pyrite-type GeN2 (-3% uniaxial deformation along [111]) was studied in GW (G0W0@r2SCAN), where its calculated minimum vertical band gap equals 4.909 eV and its median energy of optical transitions equals 10.49 eV.

Ga3LaNi in I4mm, no. 107 (+1.5% uniaxial deformation along [001]) was studied in DFT-HSE06, where its calculated E_gap equals 0.0 eV.

Within SG4, Ag2Al2La in I4/mmm, no. 139 is found to have an atomic volume of 21 Å³/atom.

MoReSe8W2 in Imm2, no. 44 was studied in BEEF-vdW, where its near-Fermi-level density of states (DOS, window half-width ≈ 0.4 eV) equals 0.234 states/eV per atom.

Within DD-RSH-CAM, C18H4Cl4P4S4 in P-1, no. 2 (remark: doubtful: the cells may differ in a second way, such as a distortion that only some of them made, so their differences needn't come from the stated change) is found to have a calculated minimum vertical band gap of 2.462 eV.

Al2CuPt in Imm2, no. 44 was studied in MACE-MPA-0 (machine-learned potential), where its wavenumber of the lowest-lying optical phonon at the Brillouin zone centre (negative if imaginary) equals 88.40 cm^-1.

Y2ZnSnO6 in C2/m (at 5 GPa) was studied in DFT-r2SCAN, where its distance from Y to its farthest first-shell neighbor equals 2.302 Å and its volumetric change equals -3.311 %.

Within PET-OMat-S+D3(BJ) (machine-learned potential), Bi3SSbTe5 in R3m, no. 160 is found to have an atomic volume of 32 Å³/atom.

copper(II) selenide in I4/m, no. 87 was studied in DFT-PBEsol, where its near-Fermi-level density of states (DOS, window half-width ≈ 0.2 eV) equals 0.345 states/eV per atom.

ordered Sn0.5Si3.5C in Cm, no. 8 was studied in DFT (LDA), where its near-Fermi-level density of states (DOS, window half-width ≈ 0.2 eV) equals 0.047 states/eV per atom.

InSiP in R3m was studied in DFT-r2SCAN, where its transverse sound velocity vt of the polycrystalline aggregate equals 3.236 km s⁻¹ and its θD^el equals 372.6 K.

GaPtV in P63/mmc, no. 194 was studied in PET-OMat-S (machine-learned potential) (remark: not the ground state), where its atomic volume equals 15 Å³/atom.